Calculated properties

| Compound | Symmetry | Case | Method | Work function φ [eV] |
|---|---|---|---|---|
| PdSn | - | (110) film, about 10 Å thick, with Pb for the outermost Sn | rev-vdW-DF2 | 4.24 |
| In<sub>2</sub>Sn<sub>5</sub> | Immm, No. 71 | (010) face, 11.2 Å film | LDA | 4.17 |
| Au<sub>2</sub>Zn<sub>2</sub>In | P4/mbm, No. 127 | (100) face, 7.8 Å film | r2SCAN | 4.44 |
| HfTiNb2Ge2 | I4mm | (100) surface, 3.8 Å film | PBEsol | 3.98 |
| Ti<sub>2</sub>WB<sub>2</sub> | - | (100) thin film, about 9 Å thick (on the ordered crystal's own axes), with Hf for the outermost Ti | optB86b-vdW | 3.89 |
| La<sub>2</sub>ScAg | P4mm, No. 99 | (110) face, 5.0 Å film | r²SCAN+SOC | 2.94 |
| CuP<sub>4</sub> | - | (010) thin film, about 7 Å thick, with Sb for the outermost P | BEEF-vdW | 4.45 |
| LaRh<sub>2</sub>P<sub>2</sub> | P4/nmm, No. 129 | (100) face, 8.3 Å film | r2SCAN | 3.90 |